DFT results

r²SCAN gives an O atom (neighbours Ga at 1.85 Å (which has 4 O), Ga at 1.88 Å (4 O), Ga at 2.08 Å (5 O); 2.62 Å from the defect) at an O vacancy holding one H (charge 0; as H on metal; the missing O was bonded to 3 Ga; nearest metals Ga at 1.7 Å, Ga at 1.8 Å, Ga at 2.1 Å, Ga at 3.4 Å and Ga at 3.4 Å) in Ga2O3 in the amorphous phase (remark: not checked against measurements; a learned potential made the glass; this form is never the stable one in HSE06) an isotropic ¹⁷O hyperfine constant a_iso of -26.2 MHz, a principal ¹⁷O HFCC (smallest in magnitude) of -19.9 MHz, a ¹⁷O HFC tensor principal value of intermediate magnitude of -20.1 MHz and a principal value of A(¹⁷O) with the largest magnitude of -38.6 MHz. binary-encounter-Bethe (BEB) theory on Hartree-Fock orbitals with an ωB97M-V threshold gives gaseous HfCp2(NH2)2 (name: diamidobis(cyclopentadienyl)hafnium) (remark: not checked against measurements; Hartree-Fock's electronic state may differ from DFT's) a total cross section for ionization by electron impact at 8 eV of 0.0913 Å², a total cross section for ionization by electron impact at 10 eV of 1.02 Å², a total cross section for ionization by electron impact at 12 eV of 2.95 Å², a total cross section for ionization by electron impact at 15 eV of 5.91 Å², a total cross section for ionization by electron impact at 20 eV of 12.2 Å² and a total cross section for ionization by electron impact at 30 eV of 21.6 Å². rev-vdW-DF2 gives tau-Ni23B6 (remark: not checked against measurements) a formation enthalpy at 298 K including harmonic vibrational contributions of -0.195 eV/atom. RPBE predicts that GB self-diffusion in fcc-Cu along the Σ9(221)[1-10] STGB (remark: the same calculation in r2SCAN missed its lab check) has an E_m(V_Cu) along [1-10] of 0.22 eV, an E_m(V_Cu) along [11-4] of 0.22 eV, a Cu self-interstitial migration energy along [1-10] of 0.20 eV and a Cu self-interstitial migration energy along [11-4] of 0.34 eV. PBEsol ΔSCF on r2SCAN+rVV10 geometries gives a C atom (bonded to 2 H, C and Al, and to Zn of the surface) of intact adsorbed AlEt3 on bare amorphous InGaZnO4 (coverage 0.86 per nm²) (remark: not checked against measurements; one small patch, and a learned potential made the glass; at best metastable, as a reacted form is lower) a C 1s binding energy shift relative to C bonded to 2 H, C and Al in gas-phase triethylaluminum of 0.73 eV. HISS + one-dimensional multiphonon theory with HSE06 coupling gives O on N's site in BN in F-43m (net spin 0 μB at charge +1 and 1 μB at charge 0) (remark: one charge is never the lowest (negative U); from an extrapolated curve; near or past the s-wave limit, so it only shows fast capture; such values missed their lab check badly, and real capture can be far faster) an electron capture cross-section σ_n at 300 K via direct multiphonon emission, defect charge q = +1 before capture of 2.7e-13 cm². RPBE on r2SCAN geometries predicts that Ti-site Hf in amorphous Ti42C17N41 (averaged over the different sites) (remark: not checked against measurements; a learned potential made the glass) has a substitutional formation energy referenced to bulk Hf and bulk Ti of 0.22 eV. r²SCAN predicts that wurtzite AlN alloyed with Ca and Zr at 16.7% and 16.7% of the cation sites, respectively ((0001) film, -1% biaxial strain, one Al32Ca8Zr8N48 SQS) (remark: not checked against measurements) has an ε_⊥^S (static, E ⊥ c) of 10.17 and a static k value along c at fixed strain of 13.11. ωB97M-V//ωB97X-D3(BJ) predicts that the gas-phase dissociation GaMeBr2 → GaBr2 + CH3 (remark: not checked against measurements) has a bond dissociation energy D_0 of 3.11 eV. transition-state theory on optB88-vdW//r2SCAN+rVV10 predicts that the reaction C4H7O* → C3H7* + CO* at a full inhibitor layer of butanoic acid (bound by nPrCOOH → C4H7O* + O* + ½ H2; 4.0 per nm²) on bare W(110) slab (surface cell area 1.48 nm²) (remark: r2SCAN+rVV10 missed its lab check on layers' densities and losses; the products may lie far above their lowest places) has a log10(k_rev/s⁻¹) at 250 °C of 12.3. r2SCAN-D4//ωB97X-D3(BJ) gives the gas-phase ion-pair formation e⁻ + HfMe3 → HfMe2⁺ + CH3⁻ + e⁻ (remark: not checked against measurements) a thermodynamic threshold (T = 0 K) of 9.47 eV. HSE06 on r2SCAN geometries predicts that an In atom (neighbours O at 2.05, 2.11, 2.12, 2.19 and 2.28 Å; nearest metal In at 3.06 Å; 4.38 Å from the defect) at an O vacancy (charge +1; the missing O was bonded to 1 In and 2 Ga; nearest metals Ga at 1.8 Å, In at 1.9 Å, Ga at 2.9 Å, In at 3.0 Å and Zn at 3.3 Å) in amorphous InGaZnO_x (In/Ga/Zn molar ratio 4/2/3) (remark: a learned potential made the glass; this form is never the stable one in HSE06) has a l = 0 component of the spin population in the atom's PAW augmentation sphere of 0.003 electrons, a p-projected spin density integrated over the atomic PAW sphere of 0.002 electrons and a spin-up minus spin-down d occupation in the atom's PAW sphere of 0.001 electrons. r²SCAN gives P occupying an Al site at the coincidence-site-lattice Σ5 (310)[001] symmetric tilt boundary in θ-CuAl2 (solute swapped for an Al atom 3.5 Å from the plane of the boundary, one per 0.91 nm² of boundary area) (remark: not checked against measurements) an impurity segregation energy with respect to a substitutional lattice site in bulk CuAl2 (negative if bound) of -0.06 eV. HSE06 on r2SCAN geometries gives the O atom (of those within 4 Å) whose 1s level changes most at an O vacancy holding two H (charge 0) in amorphous InGaZnO_x (In/Ga/Zn molar ratio 1/3/2) (remark: such values missed their lab check; a learned potential made the glass; some sites aren't minima in HSE06; some sites include a lasting rearrangement of the glass) a ¹⁷O NMR quadrupolar coupling magnitude abs(C_Q), averaged over 6 sites of 4.34 MHz, a minimum absolute nuclear quadrupole coupling constant C_Q of oxygen-17 among 6 sites of 2.78 MHz, a maximum magnitude of the ¹⁷O quadrupolar coupling constant C_Q over 6 sites of 5.61 MHz and a 1σ scatter of absolute ¹⁷O C_Q values over 6 sites of 1.07 MHz. LDA on r2SCAN+rVV10 geometries gives a free-standing slab model of the anatase (I41/amd) TiO2 (110) surface containing 12 cation layers (1 H2O(ads) per side per cell, cell area 25 Å²) (remark: not checked against measurements; these methods wrongly put other TiO2 phases below rutile) a total energy minus the energies of bulk rutile (P42/mnm) and isolated H2O at 0 K of 35.1 meV per cation and a bulk transformation energy from rutile (P42/mnm) to the polymorph from which the slab was cut of -35.8 meV per cation. r2SCAN+rVV10 gives a full inhibitor layer of butanal (bound by butanal + H* → C4H9O*) on β-Si3N4(0001) with mixed OH/NH termination (6.0 and 6.0 groups per nm², respectively) (1.50 nm² supercell, coverage of 6.0 molecules/nm²) (remark: this method missed its lab check on layers' densities and losses; the slab has a lower form; this layer may not form) a mean ΔE_rxn per molecule of -0.73 eV and an energy change on re-adsorption of the most loosely bound inhibitor molecule of -0.49 eV.